DFT results

YMoB4 (space group Pbam), temperature: 193, mass of: B, mass: 92.0
functional: Boltzmann equation in r2SCAN, with B's mass set to 92
share of the lattice thermal conductivity that is tunnelling between modes at 193 K by the Boltzmann equation in r2SCAN, with one element's mass changed: 0.89 %
share of the heat-carrying phonons' scattering that is by four-phonon collisions at 193 K by the Boltzmann equation in r2SCAN, with one element's mass changed: 0.80 %
free path beyond which half of the heat is carried at 193 K by the Boltzmann equation in r2SCAN, with one element's mass changed: 116.6 nm
lattice thermal conductivity along a at 193 K by the Boltzmann equation in r2SCAN, with one element's mass changed: 24.52 W/(m K)
lattice thermal conductivity along b at 193 K by the Boltzmann equation in r2SCAN, with one element's mass changed: 20.43 W/(m K)
lattice thermal conductivity along c at 193 K by the Boltzmann equation in r2SCAN, with one element's mass changed: 22.83 W/(m K)